First-principles data

PBEsol on r2SCAN+rVV10 geometries predicts that a free-standing (101) film of 8 cation layers cut from polar orthorhombic (Pca21) ZrO2 (polar axis c, 1×2 cell, with 3 × (F⁻ added on the positive face and O replaced by F on the negative face) per 74 Å² cell) (remark: not checked against measurements) has a relative energy of the parent bulk polymorph, referenced to bulk monoclinic P21/c of 52.3 meV per cation and a vacuum level of the positively polarized surface relative to the negatively polarized surface of 1.08 eV.
r2SCAN on r2SCAN+rVV10 geometries predicts that a freestanding (111)-oriented HfO2 thin film 5 cation layers thick, cut from the ferroelectric orthorhombic Pca2_1 phase (without surface passivation, polar axis along [001]) (remark: not checked against measurements) has a relative energy of the parent bulk polymorph, referenced to bulk monoclinic P21/c of 61.7 meV per cation and a vacuum level of the positively polarized surface relative to the negatively polarized surface of -2.24 eV.
PBEsol on r2SCAN+rVV10 geometries predicts that a T-phase (P42/nmc) Hf0.5Zr0.5O2 (100) film with 8 layers of metal ions and vacuum on both sides (indexing cell 3.6 × 3.6 × 5.2 Å, alternate-plane Hf/Zr order, substitution per face: 2 × (2 F for one O) per 37 Å²) (remark: not checked against measurements) has a relative energy of the parent bulk polymorph, referenced to bulk monoclinic P21/c of 106.7 meV per cation.